Si: the Si(001) surface with 1 Ge, 1 O, 1 Si and 3 H added, structure 528c76 | PBEsol | ΔE vs. initial structure: -3.89 eV